Simulation summary

We ran PBEsol on rescaled r²SCAN geometries on cleavage through a sheet of S on Cu sites in the (111) plane of Cu [Fm-3m] (9.04 S per nm² or 1 per 2 primitive cells of the plane, neutral cell, cut between atomic planes 2.06 Å apart) (remark: not checked against measurements) and found that its relaxed work of separation (both faces together) is 1.476 J/m².